DFT results

formula  case  functional  remark  Rh 3d5/2 core-level binding energy relative to EF (calibrated against one experimental peak) [eV]  Rh 3d5/2 BE shift from the substrate signal [eV]
adsorbate-free Rh (111) facet  surface Rh atom (bonded to 9 Rh, and to Cl and Mo of the adsorbate; 0.1 Å above the adsorbate-free surface's top heavy atom; one of 2 alike) beside the adsorbed product of the step MoOCl4 → MoOCl3* + Cl*, adsorption density 1.01 nm⁻²  RPBE ΔSCF on r2SCAN+rVV10 geometries  its lab check passed, but had no case like this; the product may have lower forms  306.91  -0.31